DFT results

formula & space group & method & remark & net magnetic moment μ [Bohr magnetons per atom] \\
\hline
BiGaTiS$_5$ & P4mm, #99 & r2SCAN+rVV10 & - & 0.00 \\
LaFeSnO$_5$ & P2$_1$2$_1$2$_1$, #19 & r2SCAN+U+rVV10 & - & 0.00 \\
Ba$_2$CoO$_4$ & P2$_1$/c, #14 & r²SCAN & - & 0.00 \\
pseudowollastonite-type BaGeO$_3$ & - & HSE & - & 0.00 \\
MgCd$_2$FeSn$_2$O$_8$ & C2/m, #12 & r2SCAN+U & the magnetic order is undecided & 0.00 \\
WOs & P$\bar{6}$m2, #187 & r²SCAN & - & 0.00 \\
Fe$_9$F$_{31}$ & P$\bar{3}$m1, #164 & r2SCAN+U & - & 0.00 \\
YNiHfN$_3$ & R3m, #160 & r²SCAN & - & 0.00 \\
HfFeSi$_3$ & P$\bar{6}$m2, #187 & r²SCAN & - & 0.00 \\
SrIr2O5 & P4bm & r²SCAN & - & 0.20 \\
Bi$_2$O$_3$ & P2$_1$2$_1$2$_1$, #19 & r²SCAN & - & 0.00 \\
FeNb$_5$O$_{14}$ & C2/m, #12 & r²SCAN & - & 0.00 \\
CaY$_2$O$_4$ & Fd$\bar{3}$m, #227 & r²SCAN & - & 0.00 \\
Cu$_2$CoScO$_5$ & C2/m, #12 & r2SCAN+U & the magnetic order is undecided & 0.31 \\
ScFe6Si6 & P6/mmm & GGA-PBEsol & - & 0.00 \\
Y2MgAl4TiO12 & Pm & r²SCAN & - & 0.00 \\
Cu$_2$Ga$_2$TaSe$_5$ & R$\bar{3}$m, #166 & r2SCAN+rVV10 & - & 0.00 \\
Ti2Mn2GaC3 & P63/mmc & r²SCAN & - & 0.00 \\
InNbO$_3$ & C2/m, #12 & r²SCAN & - & 0.00 \\
V6NiGe & Pm-3 & r²SCAN & - & 0.39 \\
Sc3Se3S & P-1 & r2SCAN+rVV10 & - & 0.00 \\
BiScSe$_3$ & P6$_3$/mmc, #194 & r2SCAN+rVV10 & - & 0.00 \\
In$_4$C$_3$H$_{10}$SF$_{12}$ & Cm, #8 & r²SCAN & - & 0.00 \\
Fe8NiRh7 & Pm-3m & r²SCAN & - & 2.14 \\